* Cl8 Na1 Rb1 Sc2 (space group R3̄, no. 148): r2SCAN+rVV10 shifted to the HSE06 gap absorption threshold for vertical transitions at α = 1 μm⁻¹ 6.11 eV, theoretical optical absorption onset relative to E_g 0.01 eV, absorption threshold for vertical transitions at α = 10 μm⁻¹ 6.17 eV, optical absorption coefficient for vertical transitions at a wavelength of 589 nm 0.00 per μm, ideal solar cell efficiency for a 0.5 μm thick absorber with direct absorption only 0.0 %
* CdC₂O₄·3H₂O (space group P1̄, no. 2): r2SCAN+rVV10 shifted to the HSE06 gap absorption threshold for vertical transitions at α = 1 μm⁻¹ 5.59 eV, theoretical optical absorption onset relative to E_g 0.20 eV, absorption threshold for vertical transitions at α = 10 μm⁻¹ 6.50 eV, optical absorption coefficient for vertical transitions at a wavelength of 589 nm 0.00 per μm, ideal solar cell efficiency for a 0.5 μm thick absorber with direct absorption only 0.0 %
* K₂C₂O₄ (dipotassium oxalate) (space group Pbam, no. 55): r2SCAN shifted to the HSE06 gap absorption threshold for vertical transitions at α = 1 μm⁻¹ 6.35 eV, theoretical optical absorption onset relative to E_g 1.91 eV, absorption threshold for vertical transitions at α = 10 μm⁻¹ 6.52 eV, optical absorption coefficient for vertical transitions at a wavelength of 589 nm 0.00 per μm, ideal solar cell efficiency for a 0.5 μm thick absorber with direct absorption only 0.0 %
* F4 Ga1 Tl1 (space group C2/c, no. 15): r2SCAN shifted to the HSE06 gap absorption threshold for vertical transitions at α = 1 μm⁻¹ 5.58 eV, theoretical optical absorption onset relative to E_g 0.26 eV, absorption threshold for vertical transitions at α = 10 μm⁻¹ 5.64 eV, optical absorption coefficient for vertical transitions at a wavelength of 589 nm 0.00 per μm, ideal solar cell efficiency for a 0.5 μm thick absorber with direct absorption only 0.0 %